Crystal  Space group  Case  Method  Remark  Result
AlTiN$_2$  I4$_1$/amd, #141  interstitial He (He$_\text{i}$) diffusion, at the highest saddle for diffusion along [001], He next to 2 Al and 2 Ti and 3 N  r2SCAN meta-GGA  -  lower local-mode energy ħω_⊥ of helium transverse to the path (frozen host) 105 meV; higher He vibrational frequency ħω normal to the jump path in a rigid host lattice 129 meV
palladium (Pd)  Fm-3m, #225  vacancy-trapped helium, nearest neighbors of He: 12 Pd  r2SCAN meta-GGA  run without spin, though r2SCAN would give the crystal moments  lowest of the three local vibrational mode energies of He (host atoms fixed) 44 meV; He LVM energy (middle of 3 modes, fixed host) 44 meV; vibrational quantum hν of He in a rigid host (stiffest of three modes) 44 meV